## an isolated pair of neutral In and Ba atoms, lowest electronic state found, spin-unrestricted
scalar-relativistic Hartree-Fock results
remark: unlike r2SCAN's
net number of unpaired spins (0.6 Å apart): 3
net number of unpaired spins (0.7 Å apart): 3
net number of unpaired spins (0.9 Å apart): 3
net number of unpaired spins (1 Å apart): 3
net number of unpaired spins (2 Å apart): 3
net number of unpaired spins (2.2 Å apart): 3

## Ne–Y pair (neutral atoms, isolated), lowest-energy state found, separate α and β spatial orbitals
scalar-relativistic r²SCAN results
net number of unpaired spins (1.8 Å apart): 1
net number of unpaired spins (2 Å apart): 1

## Ti–Ge pair (neutral atoms, isolated), lowest-energy state found, separate α and β spatial orbitals
scalar-relativistic LDA results
remark: unlike r2SCAN's
net number of unpaired spins (2 Å apart): 0.00
net number of unpaired spins (2.2 Å apart): 0.00

## an isolated pair of neutral Tc and Hg atoms, lowest electronic state found, spin-unrestricted
scalar-relativistic MP2 results
remark: unlike r2SCAN's
net number of unpaired spins (1.5 Å apart): 1
net number of unpaired spins (1.6 Å apart): 1
net number of unpaired spins (2 Å apart): 3

## Li–Ca pair (neutral atoms, isolated), lowest-energy state found, separate α and β spatial orbitals
scalar-relativistic r²SCAN results
net number of unpaired spins (0.07 Å apart): 5
net number of unpaired spins (0.1 Å apart): 5
net number of unpaired spins (0.125 Å apart): 3
net number of unpaired spins (0.15 Å apart): 3
net number of unpaired spins (0.2 Å apart): 3
net number of unpaired spins (0.25 Å apart): 3

## Sn–Cs pair (neutral atoms, isolated), lowest-energy state found, separate α and β spatial orbitals
scalar-relativistic Hartree-Fock results
remark: unlike r2SCAN's
net number of unpaired spins (0.4 Å apart): 3
net number of unpaired spins (0.6 Å apart): 1
net number of unpaired spins (0.7 Å apart): 3

## As–Kr pair (neutral atoms, isolated), lowest-energy state found, separate α and β spatial orbitals
scalar-relativistic r²SCAN results
net number of unpaired spins (2.2 Å apart): 1
net number of unpaired spins (2.4 Å apart): 1
net number of unpaired spins (2.6 Å apart): 3
net number of unpaired spins (2.8 Å apart): 3
net number of unpaired spins (3 Å apart): 3
net number of unpaired spins (3.25 Å apart): 3

## As–Xe pair (neutral atoms, isolated), lowest-energy state found, separate α and β spatial orbitals
scalar-relativistic r²SCAN results
net number of unpaired spins (2.4 Å apart): 1
net number of unpaired spins (2.6 Å apart): 3
net number of unpaired spins (2.8 Å apart): 3
net number of unpaired spins (3 Å apart): 3
net number of unpaired spins (3.25 Å apart): 3
net number of unpaired spins (3.5 Å apart): 3

## an isolated pair of neutral Ru atoms, lowest electronic state found, spin-unrestricted
scalar-relativistic r²SCAN results
net number of unpaired spins (0.3 Å apart): 0.00
net number of unpaired spins (0.35 Å apart): 4
net number of unpaired spins (0.4 Å apart): 0.00
net number of unpaired spins (0.5 Å apart): 4
net number of unpaired spins (0.6 Å apart): 6
net number of unpaired spins (0.7 Å apart): 6

## Si–Mn pair (neutral atoms, isolated), lowest-energy state found, separate α and β spatial orbitals
scalar-relativistic MP2 results
remark: less sure, as one determinant describes the pair poorly; unlike r2SCAN's
net number of unpaired spins (1.3 Å apart): 1

## an isolated pair of neutral He and B atoms, lowest electronic state found, spin-unrestricted
scalar-relativistic ωB97M-V results
remark: unlike r2SCAN's
net number of unpaired spins (0.9 Å apart): 1

## P–Cd pair (neutral atoms, isolated), lowest-energy state found, separate α and β spatial orbitals
scalar-relativistic Hartree-Fock results
remark: unlike r2SCAN's
net number of unpaired spins (0.3 Å apart): 1
net number of unpaired spins (2 Å apart): 3